{"formula": "sphalerite-structure AlN:B (2.08 at.% of cations)", "case": "stress-free, one quasi-random Al47BN48 cell", "xc": "r²SCAN", "remark": "not checked against measurements", "lattice constant a [angstrom]": 4.355}
{"formula": "reaction NbF2Cl(g) → NbF2(g) + Cl(g)", "xc": "PBE0-D3(BJ)//ωB97X-D3(BJ)", "remark": "not checked against measurements", "bond dissociation energy at 0 K [eV]": 4.36}
{"formula": "monoclinic (P21/c) ZrO2 with Gd on 12.5% of the cation sites and Ta on 12.5% of the cation sites", "case": "stress-free, one quasi-random Zr24Gd4Ta4O64 cell", "xc": "HSE06", "remark": "not checked against measurements", "mean high-frequency relative permittivity": 4.51}
{"formula": "SiBrN(CH3)2(a) → N(CH3)2(a) + SiBr(a) on the Si-terminated (111) surface of TiSi2 with the C54 structure", "xc": "harmonic transition-state theory on RPBE//rev-vdW-DF2", "remark": "a lower minimum than the products' lies just after the saddle", "common logarithm of the rate constant of the back reaction in s⁻¹ per site, at 300 °C and unit coverages": 10.1}
{"formula": "reaction Ni(cyclo[CCHCHCHCH])(NO)* → Ni(NO)* + cyclo[CCHCHCHCH]* on Ni/Si-terminated NiSi(111)", "xc": "harmonic transition-state theory on r²SCAN+rVV10//rev-vdW-DF2", "remark": "the same calculation in rev-vdW-DF2 missed its lab check on barriers", "log10(k1/s⁻¹), forward step, T = 200 °C": -2.5, "log10(k1/s⁻¹), forward step, T = 300 °C": 0.5, "log10(k1/s⁻¹), forward step, T = 400 °C": 2.6, "common logarithm of the rate constant of the back reaction in s⁻¹ per site, at 300 °C and unit coverages": -0.4}
{"formula": "Pbcn ZrO2 (110) slab in vacuum (2 cation layers)", "case": "indexed on a 5.0 × 5.6 × 5.2 Å cell, bare, held to its symmetry", "xc": "r²SCAN+rVV10", "remark": "not checked against measurements; the Pbcn crystal isn't quite a minimum; keeps its phase only while its symmetry is held", "effective coordination number in cation layer 1 from the surface, averaged over both faces": 5.3}
{"formula": "aqueous [Fe(NH2OH)3(H2O)3]³⁺", "case": "octahedral, sextet, ligand bound by 3 O on N, protonated at amine N ×3; ligand, in any protonation state: hydroxylamine", "xc": "ωB97M-V/SMD//B3LYP-D4 with no outer waters", "E_HOMO [eV]": -11.103, "E(LUMO) (may correspond to a diffuse state) [eV]": -1.527, "Gibbs energy of solvation in a continuum solvent [kJ/mol]": -1756.2, "dipole moment about the center of mass [D]": 9.88}
{"formula": "wolfram", "sg": "#229", "case": "under a constant hydrostatic tension of 2 GPa, in tension along [111], other stresses relaxed, stress and strain counted from the hydrostatic state", "xc": "r²SCAN", "lateral strain ε_lat parallel to [1-10] at 30% axial extension [%]": -7.0}
{"formula": "AlTi2N MAX phase", "xc": "PBEsol + Boltzmann transport", "remark": "the same calculation in r2SCAN missed its lab check", "a-axis electron mean free path at 295 K, ρλ/ρph [nm]": 8.91, "electron mean free path λ along c at 295 K, from the ρλ product and the phonon-limited resistivity [nm]": 6.39, "current-weighted average electronic mean free path in the a direction at 295 K [nm]": 9.64, "current-weighted electron mean free path along the c axis at 295 K [nm]": 7.36}
{"formula": "monoclinic hafnium(IV) oxide", "sg": "#14", "case": "C_O-H_i associate, on the O site with 3 Hf neighbours at a mean 2.08 Å, net spin 0 μB at charge +1 and 1 μB at charge 0", "xc": "HSE06", "remark": "it has rearranged away from the named sites; one charge is never the lowest (negative U)", "charge-state transition level (+/0) referenced to the VBM [eV]": 3.16, "charge-state transition level (+/0) under the CBM [eV]": 2.56}
{"formula": "diamond cubic elemental silicon", "case": "Sb_Si-Se_Si associate, net spin 0 μB at charge +1 and 1 μB at charge 0", "xc": "DD-r²SCAN", "remark": "it has rearranged away from the named sites", "charge-state transition level (+/0) referenced to the VBM [eV]": 0.96, "charge-state transition level (+/0) under the CBM [eV]": 0.19}
{"formula": "Si_3≡C• defect near the interface of SiO2 on the polar faces of 4H-SiC", "case": "0.8 Å into the 4H-SiC from interface 2, the C face, (000-1), of 4H-SiC against SiO2, total charge 0, reaction: C• + HF → C-F + H", "xc": "r²SCAN+rVV10", "remark": "one path at one site in one model; not checked against measurements", "ETS − EIS [eV]": 2.48, "backward barrier [eV]": 0.92, "reaction energy [eV]": 1.56}
{"formula": "clean copper (111) surface", "case": "reaction Hf(NMe2)4 → Hf(NMe2)3* + NMe2* (Hf(NMe2)4 = tetrakis(dimethylamido)hafnium) at a full inhibitor layer of 1,3-dimethylimidazol-2-ylidene (bound by IMe → C5H7N2* + ½ H2; 3.4 per nm²), less one molecule per cell,, 1.48 nm² cell, gas at 10 Pa", "xc": "transition-state theory on optB88-vdW//r²SCAN+rVV10", "remark": "not checked against measurements; the inhibitors move aside, over an unknown barrier; the product can fall back, so it assumes a further step that takes 1 s; with estimated vibrations", "log10(net TOF / s⁻¹) at 150 °C, without competing reactions": -35.2, "log10(net TOF / s⁻¹) at 250 °C, without competing reactions": -32.0, "log10(net TOF / s⁻¹) at 350 °C, without competing reactions": -29.8}
{"formula": "pyrrole adsorbed on Si0.5Ge0.5(100)-(2×1), with one H on each dimer atom", "case": "coverage 0.82 per nm², intact", "xc": "rev-vdW-DF2//r²SCAN+rVV10", "remark": "not checked against measurements; one random arrangement of the alloy", "binding energy to the surface (negative if bound) [eV]": -0.31}
{"formula": "bare α-MoO3(010)", "case": "ligand transfer O* + NbF5 → O-NbF4* + F*, which hands F to a top Mo atom (originally bonded to 6 O), 1.29 nm² cell", "xc": "ωB97M-V//r²SCAN+rVV10", "remark": "not checked against measurements; the slab may be too thin", "reactant adsorption energy before reaction (negative means binding) [eV]": -0.67, "reaction energy relative to the separated reactants [eV]": 0.23, "lowest reaction energy found among the sites, separated reactants to product [eV]": 0.05}
{"formula": "CCC adsorbed on Si-terminated PtSi(011) (axes b < a < c)", "xc": "r²SCAN+rVV10//rev-vdW-DF2", "remark": "the same calculation in rev-vdW-DF2 missed its lab check; the surface itself rearranges", "energy of formation from CH4(g) and H2(g) [eV]": 7.09}
{"formula": "heavily S-doped GaN (P6₃mc) at a doping level of 6.1×10²⁰ cm⁻³ (1.39% of N replaced)", "case": "periodic array of neutral dopants, at the undoped r2SCAN lattice, no spin-orbit coupling", "xc": "TASK on r²SCAN geometries", "remark": "not checked against measurements", "Fermi level relative to the conduction band minimum in the rigid-band model of the undoped host with the same number of electrons [eV]": 0.943, "Fermi-level density of states N(EF) for the same number of electrons in rigid host bands [per eV per cm³]": 1.3e+21}
{"formula": "an isolated pair of neutral Na and Pd atoms", "case": "lowest electronic state found", "xc": "scalar-relativistic r²SCAN", "energy gap between the two lowest electronic configurations found at 0.2 Å [eV]": 0.73, "energy gap between the two lowest electronic configurations found at 0.25 Å [eV]": 0.69, "energy gap between the two lowest electronic configurations found at 0.3 Å [eV]": 0.57, "energy gap between the two lowest electronic configurations found at 0.35 Å [eV]": 0.40, "energy gap between the two lowest electronic configurations found at 0.4 Å [eV]": 0.20, "energy gap between the two lowest electronic configurations found at 0.45 Å [eV]": 0.77}
{"formula": "perovskite BaTiO3", "case": "(001) film at 0% biaxial strain, space group R3m, pseudocubic axes a ≤ b", "xc": "PBEsol on r²SCAN+rVV10 geometries", "remark": "not checked against measurements", "average a-axis dynamical effective charge of oxygen [e]": -3.00, "average Z*bb(O) [e]": -3.00, "average Born effective charge of O along the c axis [e]": -3.00}
{"formula": "reaction of HCl with Ga(OH)2(H2O)–SbH2 (model compound for GaSb) that cleaves the Ga–Sb linkage in aqueous solution", "case": "3 further explicit waters, etchant at 1 mol/L, its parts already together, a path on which the metal first binds the new group", "xc": "PBE0-D3(BJ)/SMD//B3LYP-D4", "remark": "this method missed its lab check; the change with temperature is unreliable; the metal has fewer neighbors than in many solids, so may react far more easily than its film; the metal may hold too few waters; ωB97M-V's barriers on metals are below measured ones", "lg(k/s⁻¹) per bond from Eyring theory at 80 °C and c(preassociated etchant) = 1 mol/L": -0.9}
{"formula": "clean platinum (111) surface", "case": "reaction HfCl4 → HfCl3* + Cl* at a full inhibitor layer of 3-hexyne (bound by hexyne → C6H9* + ½ H2; 3.0 per nm²), less one molecule per cell,, 1.67 nm² cell, gas at 10 Pa", "xc": "transition-state theory on rev-vdW-DF2//r²SCAN+rVV10", "remark": "not checked against measurements; with estimated vibrations", "Arrhenius parameter Ea for the rate constant from the adsorbed state at 250 °C [eV]": 0.49, "log10 of the forward rate constant from the adsorbed state (s⁻¹) at 250 °C": 8.4, "log kb (base 10, backward reaction, s⁻¹) at 250 °C": 11.4, "log10 of the one-way (forward) rate per site in s⁻¹ at 250 °C, with no reverse reaction": 4.1}
{"formula": "a single Cu adatom on Ta(110) with Sb in a quarter of its top layer", "xc": "r²SCAN+rVV10", "remark": "the added element's arrangement is assumed", "shortest adatom–Ta bond length at the saddle point of the hop with the lowest activation energy [angstrom]": 2.45, "vertical distance above the clean surface's outermost atom at the saddle of the minimum-barrier hop [angstrom]": 1.36, "Bader charge at the transition state of the lowest-barrier hop [e]": -0.34, "absolute Hirshfeld spin moment of the adatom at the saddle point of the easiest hop [Bohr magnetons]": 0.00}
{"formula": "isolated AlN(10-10) slab of 3 cation planes built from the P6_3mc wurtzite phase", "case": "bare", "xc": "one-shot HSE06 on r²SCAN+rVV10 orbitals and geometries", "remark": "not checked against measurements; it may have no barrier to the lower form; only metastable; the k-mesh can miss a band edge", "bulk-referenced electron affinity (average of the two surfaces) [eV]": 1.29}
{"formula": "non-crystalline Rh65N35", "case": "melt-quenched", "xc": "r²SCAN on PBEsol geometries", "remark": "some light atoms bonded to each other; partly a metal with trapped N2 molecules; not fully relaxed; a learned potential made the glass", "Fermi-level density of states [states/(eV atom)]": 0.70}
{"formula": "gas-phase EI fragmentation pathway CoCl(CO)3 + e⁻ → Co(CO)3 + Cl⁺ + 2e⁻", "xc": "r²SCAN-D4//ωB97X-D3(BJ)", "remark": "not checked against measurements; a ground state's spin is unsure", "thermochemical onset at 0 K [eV]": 16.40}
{"formula": "low-density amorphous structure of InGaZnO4 at 5.24 grams per cubic centimetre", "case": "O atom (bonded to 1 Ga and 2 Zn; 3.85 Å from the defect) at interstitial H (charge -1; as a hydroxyl; nearest metals Zn at 2.4 Å, Zn at 2.4 Å, Ga at 2.6 Å, In at 2.9 Å and In at 3.5 Å)", "xc": "HSE06 on r²SCAN geometries", "remark": "such values missed their lab check; a learned potential made the glass; it may ionize in a larger cell; metals trap two of the electrons, and in HSE06 such forms are almost never as stable as charge +1", "oxygen-17 quadrupolar coupling C_Q [MHz]": 5.44}
{"formula": "the reaction NH2NH* → NH2N* + H* on Mo(321)", "xc": "r²SCAN+rVV10//rev-vdW-DF2", "remark": "not checked against measurements", "ΔrE for separately adsorbed species [eV]": -0.74}
{"formula": "gas-phase dissociative electron attachment e⁻ + InF3(PMe3) → InF2(PMe3)⁻ + F", "xc": "PBE0-D3(BJ)//ωB97X-D3(BJ)", "remark": "not checked against measurements", "thermochemical onset at 0 K [eV]": 2.50}
{"formula": "Al2Nb3N", "sg": "#213", "case": "r2SCAN structure", "xc": "r²SCAN + Boltzmann transport with a constant mean free path", "remark": "not checked against measurements", "three-axis average of the transverse orbital MR at a field-mean free path product of 100 T nm [%]": 6.4, "three-axis average of the transverse orbital MR at a field-mean free path product of 1000 T nm [%]": 150, "orbital LMR at B × MFP = 100 T nm (mean of three axes) [%]": 3.1, "orbital LMR at B × MFP = 1000 T nm (mean of three axes) [%]": 38}
{"formula": "Ru(0001) with adsorbed CH3C(C)CHC(C)C", "xc": "rev-vdW-DF2", "Bader net charge Q_ads [e]": -1.44, "adsorbate-induced work function change, one adsorbate per 1.02 nm² [eV]": -0.50, "ω_max of the adsorbate (harmonic) [cm⁻¹]": 3012}
{"formula": "reaction TaCl5(AsH3)(g) + e⁻ → TaCl4(AsH3)⁻(g) + Cl(g)", "xc": "B2GP-PLYP-D3(BJ)//ωB97X-D3(BJ)", "remark": "not checked against measurements", "thermochemical onset at 0 K [eV]": 1.95}
{"formula": "rhombohedral dibismuth tritelluride", "sg": "#166", "case": "Cl_i, with the pure elements as reservoirs", "xc": "rev-vdW-DF2 with HSE06 band edges", "remark": "a lower state may be missing; not converged with the cell's size; not checked against measurements", "E_form (EF at midgap) [eV]": 0.44, "equilibrium charge state for a mid-gap Fermi level [e]": -1}